crystal	symmetry	system	theory	result
Nb₄InGeN₂	P6̄m2	-	HISS	density of states within about 0.2 eV of the Fermi level 0.361 states/eV per atom
rutile niobium dioxide	-	lattice parameters set to MoO₂ values	r2SCAN	density of states within about 0.2 eV of the Fermi level 0.781 states/eV per atom
IrPtCu	P4/nmm	-	PBEsol+SOC	density of states within about 0.2 eV of the Fermi level 0.648 states/eV per atom
Cu2SnTe3	Imm2	at 3 GPa	optB86b-vdW	density of states within about 0.2 eV of the Fermi level 0.115 states/eV per atom
TiTa₂Ru₅Al₂	P4/mmm	-	HSE06	density of states within about 0.2 eV of the Fermi level 0.154 states/eV per atom
A15 vanadium-gallium	-	-	OFR2	density of states within about 0.2 eV of the Fermi level 1.756 states/eV per atom
Nb₂ZnC	P6₃/mmc	-	MS0	density of states within about 0.2 eV of the Fermi level 0.344 states/eV per atom
AlB2-type vanadium diboride	-	-	N12	density of states within about 0.2 eV of the Fermi level 0.420 states/eV per atom; mean Fermi velocity 4.612 10⁵ m/s